Simulation summary

free-standing (111) slab of monoclinic (P21/c) HfO2 with 3 cation layers, 49 Å² surface cell, 4 × (one O swapped for 2 F) on each of the top and bottom faces | HSE06 on r2SCAN+rVV10 geometries (remark: not checked against measurements) | surface energy (mean of both faces, relative to the crystal and free HF and H2O at 0 K) -0.7 J/m2 | energy relative to the bulk monoclinic (P21/c) phase and free HF and H2O at 0 K -350.8 meV per cation | energy change from the bare film (per O replaced by 2 F, taking up HF and giving off H2O, negative if favorable) -1.535 eV | change in ionisation energy from the bare film (from the bulk band edge, mean of both faces) 2.85 eV
OH-terminated α-cristobalite SiO2(101) bearing 4.9 single Si–OH groups per square nanometer, Ta atom (in C8H23N4Ta; bonded to 4 N, and to O of the surface) of the adsorbed product of the step O-Ta(NMe2)4* + H → O-Ta(NMe2)3(NMeCH2)* + H2 (earlier: Ta(NMe2)5 binds at O-H and loses NMe2 as HNMe2), 0.61 nm⁻² coverage | HSE06 ΔSCF on r2SCAN+rVV10 geometries (remark: not checked against measurements; the product may have lower forms; less sure for a transition metal in a compound) | core-level Ta 4f7/2 binding-energy shift (relative to Ta bonded to 5 N in gaseous Ta(NMe2)5) 0.24 eV